## F2 O2 Sr2 (C2/m)
r²SCAN results
root mean square displacement (RMSD) of F along the crystallographic a axis at 298 K: 0.122 Å
root mean square displacement (RMSD) of F along the crystallographic b axis at 298 K: 0.099 Å
rms thermal displacement of F atoms parallel to c at 298 K: 0.099 Å

## Ca2 F6 Sr1 (I4/mmm)
r²SCAN results
rms thermal displacement of Sr atoms parallel to c at 298 K: 0.078 Å
root-mean-square displacement of strontium perpendicular to the c axis at 298 K: 0.079 Å
rms thermal displacement of Ca atoms parallel to c at 298 K: 0.082 Å
root-mean-square displacement of calcium perpendicular to the c axis at 298 K: 0.082 Å
rms thermal displacement of F atoms parallel to c at 298 K: 0.097 Å
root-mean-square displacement of fluorine perpendicular to the c axis at 298 K: 0.098 Å

## hexagonal elpasolite Cs2NaGaF6
r²SCAN results
rms thermal displacement of F atoms parallel to c at 298 K: 0.128 Å
root-mean-square displacement of fluorine perpendicular to the c axis at 298 K: 0.128 Å

## La2 O9 W2 (P-1)
r²SCAN results
root mean square displacement (RMSD) of La along the crystallographic a axis at 298 K: 0.073 Å
root mean square displacement (RMSD) of La along the crystallographic b axis at 298 K: 0.088 Å
rms thermal displacement of La atoms parallel to c at 298 K: 0.082 Å
root mean square displacement (RMSD) of W along the crystallographic a axis at 298 K: 0.063 Å
root mean square displacement (RMSD) of W along the crystallographic b axis at 298 K: 0.068 Å
rms thermal displacement of W atoms parallel to c at 298 K: 0.064 Å

## Bi1 Mg1 O3 (R3)
r²SCAN results
rms thermal displacement of Bi atoms parallel to c at 298 K: 0.075 Å
root-mean-square displacement of bismuth perpendicular to the c axis at 298 K: 0.072 Å
rms thermal displacement of Mg atoms parallel to c at 298 K: 0.082 Å
root-mean-square displacement of magnesium perpendicular to the c axis at 298 K: 0.080 Å
rms thermal displacement of O atoms parallel to c at 298 K: 0.091 Å
root-mean-square displacement of oxygen perpendicular to the c axis at 298 K: 0.084 Å

## barium manganese tantalate (P-3m1)
r²SCAN+U results
rms thermal displacement of Ba atoms parallel to c at 298 K: 0.080 Å
root-mean-square displacement of barium perpendicular to the c axis at 298 K: 0.080 Å
rms thermal displacement of Mn atoms parallel to c at 298 K: 0.071 Å
root-mean-square displacement of manganese perpendicular to the c axis at 298 K: 0.071 Å
rms thermal displacement of Ta atoms parallel to c at 298 K: 0.053 Å
root-mean-square displacement of tantalum perpendicular to the c axis at 298 K: 0.056 Å

## FeB-type MnB (Pnma)
r²SCAN results
root mean square displacement (RMSD) of Mn along the crystallographic a axis at 298 K: 0.051 Å
root mean square displacement (RMSD) of Mn along the crystallographic b axis at 298 K: 0.049 Å
rms thermal displacement of Mn atoms parallel to c at 298 K: 0.047 Å
root mean square displacement (RMSD) of B along the crystallographic a axis at 298 K: 0.064 Å
root mean square displacement (RMSD) of B along the crystallographic b axis at 298 K: 0.057 Å
rms thermal displacement of B atoms parallel to c at 298 K: 0.063 Å

## Rb2Zn(H2P2O7)2·2H2O (P-1)
r²SCAN results
root mean square displacement (RMSD) of O along the crystallographic a axis at 298 K: 0.140 Å
root mean square displacement (RMSD) of O along the crystallographic b axis at 298 K: 0.150 Å
rms thermal displacement of O atoms parallel to c at 298 K: 0.131 Å